Computed values

| Compound | Space group | Case | Theory | Remark | Result |
|---|---|---|---|---|---|
| bare Rh(111) surface | - | C atom (bonded to 2 F and C, and to Rh of the surface; one of 2 alike) of intact adsorbed hexafluorobutadiene, surface coverage 1.01 nm⁻² | PBEsol ΔSCF on r2SCAN+rVV10 geometries | its lab check passed, but had no case like this | core-level C 1s binding energy (from the Fermi level, calibrated to one measured line) 287.30 eV |
| the reactant complex of the gas-phase ligand exchange AlF3 + Al(CH3)2Cl → AlClF2 + Al(CH3)2F | - | singlet | PBE0-D3(BJ)//ωB97X-D3(BJ) | not checked against measurements | enthalpy at 298 K relative to the separated reactants -149.9 kJ/mol |
| Pd2N | Pnnm | - | rev-vdW-DF2 | not checked against measurements; counts from a falsely ferromagnetic state of an element; has imaginary modes | formation energy 0.58 eV/atom |
| amorphous InGaZnO4 of low density (5.53 g/cm³) | - | O atom (bonded to 1 Ga and 3 Zn; 3.87 Å from the defect) at an O vacancy holding two H (charge 0; as two H on metals; the missing O was bonded to 4 In; nearest metals In at 2.1 Å, In at 2.3 Å, In at 2.3 Å, In at 2.5 Å and Zn at 3.5 Å) | LAK on r2SCAN geometries | such values missed their lab check; a learned potential made the glass; the structure isn't a minimum in HSE06 | quadrupole coupling C_Q of ¹⁷O 3.79 MHz |
| gas-phase ion-pair formation e⁻ + SbEtCl2 → SbEtCl⁺ + Cl⁻ + e⁻ | - | - | B2GP-PLYP-D3(BJ)//ωB97X-D3(BJ) | not checked against measurements | thermochemical threshold energy at 0 K 7.74 eV |
| alpha-Al2O3 | R-3c | Ir on Al's site, net spin 3 μB at charge +3 and 2 μB at charge +2 | DD-r2SCAN | such values missed their lab check | emission width at 0 K (electron capture at charge +3) 0.69 eV |
| clean Si(001)-2×1 with −3.0% in-plane biaxial strain | - | reaction As (second layer) + Si (top layer) → As (top layer) + Si (second layer) (direct exchange between the top two layers; the two bonded atoms swap places directly, with no adatom or vacancy to help), surface cell area 2.22 nm² | HSE06-D3(BJ)//r2SCAN+rVV10 | not checked against measurements; a bare dimer is flat rather than buckled in some state; its electronic state is in doubt | reaction energy -0.97 eV |
| Ir(111) with a quarter monolayer of O adsorbed at fcc hollows in a (2×2) pattern | - | surface O atom (bonded to Ir, and to Si of the adsorbate; 0.8 Å above the adsorbate-free surface's top heavy atom) beside reacted SiMeCl3 (split into CH3Cl2Si (on Ir and O) and Cl (on Ir)), surface coverage 0.98 nm⁻² | r2SCAN ΔSCF on r2SCAN+rVV10 geometries | its lab check passed, but had no case like this; other products may be lower | core-level O 1s binding energy (from the Fermi level, calibrated to one measured line) 529.67 eV |
| short-circuited Ag(001)/PbTiO3(001)/Ag(001) capacitor with a tetragonal P4mm film | - | 17 cation planes thick, ending in TiO2, fcc Ag strained to fit the film, abrupt single-domain model, planes counted from the interface that the polarization points away from | r2SCAN+rVV10 | not checked against measurements; the electrode is strained by up to 5.0% | density of states at the Fermi level in cation plane 1 0.026 per eV per cation; density of states at the Fermi level in cation plane 2 0.0034 per eV per cation; density of states at the Fermi level in cation plane 3 0.0029 per eV per cation; density of states at the Fermi level in cation plane 4 0.00012 per eV per cation; density of states at the Fermi level in cation plane 5 0.00010 per eV per cation; density of states at the Fermi level in cation plane 6 1.9e-05 per eV per cation |
| CaMgPd | Pnma | relaxed using the r2SCAN functional, b the shortest axis and c the longest | r2SCAN+SOC + Boltzmann transport with a constant mean free path | the same calculation in r2SCAN missed its lab check | apparent carrier density from the size of the mean Hall coefficient at 295 K 7.11 ×10²² cm⁻³; Hall mobility at 295 K per nm of mean free path 0.530 cm²/(V s) |
| Sc substitutional at the Mo site of freestanding single-layer 2H-MoSe2 | - | - | r2SCAN+rVV10 | such values missed their lab check | transition level above valence band (-1/-2) 1.60 eV; transition level below conduction band (-1/-2) -0.03 eV; transition level relative to the vacuum level (-1/-2) -3.98 eV |
| Σ75 (7-51)[11-2] symmetric tilt grain boundary in bcc Mo | - | - | RPBE | the same calculation in r2SCAN missed its lab check | grain boundary energy 1.848 J/m² |